Task: estimate the r2SCAN on HSE06 geometries result for a S–Mn defect pair (SN–MnGa) in wurtzite GaN (charge +1, spin 2, about Cs symmetry, nucleus: Ga with 4 N at 1.94 to 1.98 Å, 3.13 Å from the atom with the most spin, mean of 2 alike) (remark: the isotropic part lacks core polarization; in a test radical the isotropic part was over 25% off the all-electron value).
Answer: isotropic hyperfine parameter a(⁶⁹Ga) 13.5 MHz and b(⁶⁹Ga) (axial hf term, A∥ = a + 2b) 0.62 MHz